[DFT-r2SCAN] Ga3PtMg2 [P63/mmc, no. 194]: single-crystal elastic constant C11 = 147 GPa, single-crystal elastic constant C12 = 76.6 GPa, single-crystal elastic constant C13 = 65.5 GPa, single-crystal elastic constant C33 = 204 GPa, single-crystal elastic constant C44 = 45.3 GPa
[r²SCAN+rVV10] C8H7BrClNO [P21/c, no. 14]: computed band gap = 3.6 eV